Computed values

cesium tantalum fluoride (CsTaF₆) (R3̄) by r2SCAN meta-GGA => magnetic moment 0.00 μB per atom
TiReSi4 (P6222) by r2SCAN meta-GGA => density 7.26 g/cm³, energy above competing phases 44 meV/atom, cohesive energy 5.57 eV/atom, states at Fermi level 0.52 per eV per atom
K-Hg compound KHg₂ (I4₁/amd) by r2SCAN meta-GGA => density 7.09 g/cm³, energy above competing phases 46 meV/atom, cohesive energy 0.85 eV/atom, states at Fermi level 0.42 per eV per atom; vs lab value: KHg2 (α, KHg2 type, orthorhombic, Imma): density 7.95 g/cm³
Zr2AgAl3 (P63/mmc) by r2SCAN meta-GGA => largest atomic moment 0.44 μB, magnetisation 0.15 T, size of the spin polarisation at Fermi level 22 %, lead of parallel spins over the best other order 11 meV per magnetic atom